compound	space group	case	functional	remark	result
0°-aligned GaSe bilayer with one layer shifting laterally from AbbA BccB to AbbA CaaC registry	-	at -4% biaxial strain, sites lettered from the bottom, anions in capitals	DFT (LDA)	the same calculation in r2SCAN+rVV10 missed its lab check	width of a shear domain wall (Frenkel-Kontorova model) 4.95 nm
clean anatase TiO₂ (101) surface	-	reaction Si2Cl6 → SiCl3* + SiCl3* (dissociative adsorption; SiCl3 = trichlorosilyl), 1.16 nm² cell	RPBE//r2SCAN+rVV10	r2SCAN+rVV10 missed its lab check on barriers	activation barrier (from the adsorbed state) 1.20 eV; transition-state energy (relative to the separated reactants) 2.36 eV; reverse barrier 1.01 eV; overall barrier (largest rise from any state to a later one) 2.36 eV
oxidative attack of peracetic acid on the Si–Ge bond of SiF₃–Ge(GeH₃)₃ (a cluster mimicking SiGe) in aqueous medium	-	3 further explicit waters, etchant at 1 mol/L, multistep oxidation	ωB97M-V/C-PCM//B3LYP-D4	this method missed its lab check; the change with temperature is unreliable; ωB97M-V's barriers for Ge and SiGe are far above those from measured etch rates	log10 of the Eyring rate per bond in s⁻¹ (80 °C, 1 mol/L of etchant) 0.6
near-interface Mo_Al in an a-Al₂O₃/a-InGa₃Zn₂O₈ stack	-	0.0 Å into the amorphous InGa3Zn2O8 from interface 1, at a site bonded to 5 O	DFT-HSE06	one site in one model	net spin moment (charge state +3) 0.00 μB; length of the Mo atom's shortest bond, to O (charge state +3) 1.786 Å; intrinsic atomic orbital (IAO) charge of the Mo atom (charge state +3) 1.96 e
gas-phase dissociative ionization e⁻ + Te(NH2)(NEt2) → Te(NH2)⁺ + NEt2 + 2 e⁻	-	-	PBE0-D3(BJ)//ωB97X-D3(BJ)	not checked against measurements; a ground state's spin is unsure	thermochemical threshold energy at 0 K 9.84 eV
bixbyite In2O3	Ia-3	Mo on In's site, charge +1, spin 1, on the In site with 6 O at a mean 2.19 Å, about C2 symmetry, nucleus: In with 6 O at 2.11 to 2.24 Å, 3.85 Å from the atom with the most spin, mean of 2 alike	DFT-HSE06	-	quadrupole coupling eQVzz/h of ¹¹⁵In -140 MHz; field-gradient asymmetry η 0.17; net spin on the atom (in its Voronoi cell) 0.001 electrons; net s spin on the atom (in its PAW sphere) 0.001 electrons
bare bixbyite Y2O3(111)	-	surface Y atom (bonded to 5 O, and to 2 F of the adsorbate; 0.8 Å below the adsorbate-free surface's top heavy atom) beside reacted MoF6 (split into F5Mo (on O and Y) and F (on Y)), coverage 0.52 per nm²	HSE06 ΔSCF on r2SCAN+rVV10 geometries	its lab check passed, but had no case like this; its calibration, in a metal, may not carry over; other products may be lower; less sure for a transition metal in a compound	core-level Y 3d5/2 binding energy (from the vacuum level of the adsorbate-free surface, calibrated to one measured line) 161.34 eV
a single Pb adatom on TiN(111), with a full layer of O in the places of the next N	-	-	r2SCAN+rVV10	an idealized termination	distance to the nearest O atom (at its lowest site) 2.30 Å; height above the clean surface's outermost atom (at its lowest site) 1.72 Å; Bader charge (at its lowest site) 1.35 e; magnitude of its Hirshfeld spin moment (at its lowest site) 0.00 μB